Within PET-OMAD-S+D3(BJ) (machine-learned potential), Au2CuAgIn4Te8 [Amm2] is found to have a ΔE_f of -0.1 eV atom⁻¹.
Within DSH, In2SnMoO8 [Cmmm] is found to have a computed largest energy gap near the Fermi level of 2.924 eV and a computed energy separation between the highest filled and lowest empty states of 2.924 eV.
Within HSE, C12Sc17Ti [C2, No. 5] is found to have a N(E) within ~0.4 eV of E_F of 0.527 states/eV per atom.
A 2D form of CrCu2Se4 [I-42m, No. 121] (2-layer slab) was studied in r2SCAN+rVV10, where its EA equals 4.9 eV.
Within PBEsol+DMFT, D019 Fe3Ga [P63/mmc] is found to have a largest persistent d-electron local moment in the paramagnet of 1.465 μB and a largest instantaneous d-shell magnetic moment of 2.183 μB.
Within r²SCAN, LaSe5Y4 [R-3m, No. 166] is found to have a unit-cell edge length a of 4.101 Å and a c lattice constant of 51.00 Å.
Within N12-SX, a Cs2F4Hg(0 0 1) slab [I4/mmm, No. 139] (7.1 Å thin film) is found to have a VBM depth below vacuum of 5.7 eV.
Within r²SCAN, LiRhS2 [P-3m1] is found to have a directional harmonic mean hole mass ⟨1/m_h*⟩⁻¹ of 1.218 mₑ.
A neutral oxygen-site vacancy in BiCa2O6Ta [R-3, No. 148] (relative to the pure elements, supercell of 30 atoms) was studied in LAK (remark: doubtful: it includes the strain energy of another functional's geometry), where its E_f equals 4.5 eV.
Within r2SCAN+D3(BJ)-ATM, a neutral lutetium self-interstitial in lutetium fluoride [Pm-3m, No. 221] (32-atom cell, Lu-rich growth conditions) (remark: doubtful: it includes the strain energy of another functional's geometry) is found to have an E_f of 4.0 eV.
an AuGeZr4(1 0 1) slab [P4/mcc, No. 124] (8.4 Å thin film) was studied in SCAN+rVV10, where its work function Φ equals 3.8 eV.
Within r²SCAN, Pb substituting for In in AgInSe2 [R-3m] (1 in 7) is found to have a unit-cell edge length a of 4.004 Å, a c lattice constant of 19.71 Å, a mean distance between the dopant and its 6 nearest neighbours of 3.005 Å and a change in cell volume per atom of 1.050 %.
Chlorine at the oxygen position in OPb3Zr5 [P63/mcm, No. 193] (1-in-4 replacement) was studied in SevenNet-l3i5 (machine-learned potential), where its substitutional energy equals 2.5 eV.
A neutral copper-site vacancy in Co4Cu [I4/mmm, No. 139] (25-atom host supercell) was studied in r²SCAN, where its mean outward NN displacement Δr around the defect equals -0.032 Å and its displacement d_max of the most displaced host atom equals 0.042 Å.
Cu2GeHgSSe3 [Cm, No. 8] was studied in r²SCAN, where its unit-cell edge length a equals 8.079 Å, its unit cell dimension b equals 8.105 Å, its c lattice constant equals 6.765 Å, its D_calc equals 6.218 g/cm^3, its mean NN distance equals 2.362 Å and its conventional unit-cell parameter β equals 126.2 °.
IrSe3Y4 [Cmmm, No. 65] was studied in r²SCAN, where its mean atomic volume equals 25 A^3/atom.
an AsPd2Te(1 0 0) slab [P21/c, No. 14] (8.1 Å thin film) was studied in GGA-PBEsol, where its N(E) within ~0.2 eV of E_F equals 0.439 states/eV per atom.
Within r²SCAN, a neutral lutetium self-interstitial in AlLu3O6 [R-3, No. 148] (40-atom host supercell) is found to have a total spin moment m_s of the cell of 1 μB and a largest atomic spin magnetic moment of 0.123 μB.
Within r2SCANh, K3Nb2O9Ta [Pm, No. 6] is found to have a computed largest energy gap near the Fermi level of 3.198 eV and a computed energy separation between the highest filled and lowest empty states of 3.198 eV.
a Cs2S4SrZn2(0 1 0) slab [C2/m, No. 12] (8.1 Å thin film) was studied in HSE, where its γ_surf equals 0.5 J/m^2.
Within LDA, HfSiTi [Pnma, No. 62] is found to have a N(E) within ~0.4 eV of E_F of 0.965 states/eV per atom.
Nickel at the platinum position in PtSiZr [P63mc, No. 186] (1-in-12 replacement) was studied in HSE, where its substitutional energy equals 1.0 eV.
Within r²SCAN, the (100) surface of In5P2As3 [I-4m2] (8.5 Å film) is found to have a γ_surf of 0.6 J/m^2.
Within HSE, GaInN5Sc3 [Imm2, No. 44] is found to have a computed E_g (direct) of 2.233 eV.
A neutral zinc-site vacancy (site 2 of 3) in Mg2S2Te3Zn3 [Cm, No. 8] (30-atom host supercell) was studied in M06-SX, where its computed largest energy gap near the Fermi level equals 2.310 eV, its computed energy separation between the highest filled and lowest empty states equals 0.000 eV, its total spin moment m_s of the cell equals 0.000 μB and its largest atomic spin magnetic moment equals 0.000 μB.
Within GW (G0W0@r2SCAN), Cl6SnSrTl2 [R3, No. 146] is found to have a computed largest energy gap near the Fermi level of 5.186 eV and a computed energy separation between the highest filled and lowest empty states of 5.186 eV.
Within r²SCAN, a CoPPd(1 0 0) slab [P4/nmm, No. 129] (8.9 Å thin film) is found to have a γ_surf of 1.8 J/m^2.
Gold at the iridium position (site 1 of 2) in Ir2Ru3 [P-6m2, No. 187] (Au doping level: 25%) was studied in HSE, where its N(E) within ~0.4 eV of E_F equals 0.700 states/eV per atom.
a Cu2S3SeSiZn(0 1 0) slab [Cm, No. 8] (3.7 Å thin film) was studied in GGA-PBEsol, where its EA equals 3.7 eV.
Within optB88-vdW, Rh substituting for Ge in rutile GeO2 [P42/mnm] (1 in 8) (remark: doubtful: it includes the strain energy of another functional's geometry) is found to have a substitutional energy of 2.7 eV.
Within WC, AsCaPPd2 [I4mm, No. 107] is found to have a N(E) within ~0.2 eV of E_F of 0.376 states/eV per atom.
Within r²SCAN, IrSiTa [Pnma, No. 62] is found to have a ΔE_f of -0.9 eV atom⁻¹.